First-principles data

Within HLE17, Cu2InAlO4 (P2/m, no. 10) (remark: doubtful) is found to have a hole effective mass (harmonic mean over directions) of 1.685 m_e.
TlSnGaF6 (P3) was studied in DFT-LDA, where its hole effective mass (harmonic mean over directions) equals 1.937 m_e.
Within r2SCAN+D3(BJ)-ATM, Sr3Ta2O8 (R-3m, no. 166) (remark: doubtful) is found to have a hole effective mass (harmonic mean over directions) of 2.261 m_e.
Ba2H2BrCl3 (Pm, no. 6) was studied in GGA-PBEsol (remark: doubtful), where its hole effective mass (harmonic mean over directions) equals 1.419 m_e.
Pb3GeSSe3 (Cm, no. 8) was studied in GGA-PBEsol (remark: doubtful), where its hole effective mass (harmonic mean over directions) equals 0.419 m_e.
HfSiC2 (P6_3mc, no. 186) was studied in MS-PBEl, where its hole effective mass (harmonic mean over directions) equals 0.452 m_e.
Within r²SCAN, CaS3 (Aea2) is found to have a hole effective mass (harmonic mean over directions) of 0.692 m_e and a maximum zone-centre vibrational frequency of the computational cell of 493.9 1/cm.
Li2InGaSe4 (I-4, no. 82) was studied in GGA-PBEsol, where its hole effective mass (harmonic mean over directions) equals 0.464 m_e, its G_H equals 15.02 GPa, its Hill-averaged Young's modulus equals 39.51 GPa, its c11 equals 47.33 GPa and its c12 equals 25.75 GPa.
Cs5RbAu4I2 (C2/m, no. 12) was studied in GGA-PBEsol (remark: doubtful), where its hole effective mass (harmonic mean over directions) equals 1.043 m_e.
ScSbGa2O6 (Pcc2) was studied in HSEsol+SOC (remark: doubtful), where its hole effective mass (harmonic mean over directions) equals 1.441 m_e.
Be4S3O (Amm2, no. 38) was studied in r²SCAN, where its hole effective mass (harmonic mean over directions) equals 0.552 m_e and its maximum zone-centre vibrational frequency of the computational cell equals 706.1 1/cm.
ZrTeS4 (C2/m, no. 12) was studied in rVV10, where its hole effective mass (harmonic mean over directions) equals 0.232 m_e, its G_H equals 22.68 GPa, its Hill-averaged Young's modulus equals 56.25 GPa and its isotropic Poisson ratio (VRH) equals 0.240.
Within HISS, NaBTiO4 (I-4, no. 82) (remark: doubtful) is found to have a hole effective mass (harmonic mean over directions) of 3.176 m_e.
Within M11-L, Sr3Sc2O5Te (P4/mmm, no. 123) (remark: doubtful) is found to have a hole effective mass (harmonic mean over directions) of 0.878 m_e.
NaCaAlH6 (F-43m) was studied in LDA (VWN), where its hole effective mass (harmonic mean over directions) equals 0.491 m_e.
Within HSE, TlCdFI2 (P2_1/m, no. 11) (remark: doubtful) is found to have a hole effective mass (harmonic mean over directions) of 0.630 m_e.